DFT results

Compound & Symmetry & System & Theory & Result \\
\hline
VReS3Te & P3m1 & - & r2SCAN+D3(BJ) & density ρ 6.972 g/cc; average nearest-neighbor distance 2.418 angstrom; unit-cell edge length a 3.212 angstrom; c 12.29 angstrom; average distance from the V site to its 6 nearest neighbors 2.350 angstrom \\
tetragonal BrN$_3$Na$_2$ & P4/mbm & - & r2SCAN meta-GGA & V/N 16.9 Å³/atom \\
tetragonal FeHf$_2$MnRu$_4$ & I4/mmm & using the Ta$_2$MnFeRu$_4$ cell parameters & DFT (PBEsol) & magnetic moment per atom 0.88 μ_B/atom \\
tetragonal HgNaS$_4$Sb & I-4 & - & r2SCAN+SOC & effective mass of electrons 0.43 m0 \\
Sn6Si3Ge & R3m & - & HSE06 hybrid DFT & V/N 28.9 Å³/atom \\
orthorhombic Cu$_6$S$_4$Se$_4$SnW & Imm2 & +2.4% isotropic strain within the (010) plane & HSE06 hybrid DFT & V/N 22.2 Å³/atom \\
HgCd2S2Se & R3m & - & HISS+SOC & Debye temperature derived from elastic moduli 201.2 K \\
Heusler Co$_2$MnTi & - & using the MnCo$_2$Sn cell parameters & DFT (PBEsol) & magnetic moment per atom 1.24 μ_B/atom \\
Ba2RuSnO6 & P4/mmm & - & HSE06 hybrid DFT & mean density of states in a window of roughly ±0.2 eV centred on E$_F$ 0.108 states/eV per atom \\
Sn11C & P3m1 & - & r2SCAN meta-GGA & formation energy from the elements 0.35 eV/atom \\
C40 CrSi2 & P6222 & -3% biaxial strain in the (0001) plane & PET-MAD-S 1.6 (machine-learned potential) & E(ε) − E(0) 26.99 meV per atom; mean in-plane normal stress in the tension-positive convention -13.49 GPa \\
cubic RuSr$_2$ & Fm-3m & - & r2SCAN meta-GGA & highest Γ-point phonon frequency of the simulation cell 146.6 cm-1 \\